Within RPBE ΔSCF on r2SCAN+rVV10 geometries, a surface Mo atom (bonded to H and 10 Mo, and to Si of the adsorbate; 0.1 Å above the adsorbate-free surface's top heavy atom; one of 6 alike) beside intact adsorbed trisilylamine on bare Mo(110) (coverage 0.89 per nm²) (remark: its lab check passed, but had no case like this; partly dissociated, with a bond stretched by over 18%; at best metastable, as a reacted form is lower) is found to have a Mo 3d5/2 core-level binding energy relative to E_F (calibrated against one experimental peak) of 227.69 eV and a ΔE_B(Mo 3d5/2) relative to the substrate line of -0.21 eV.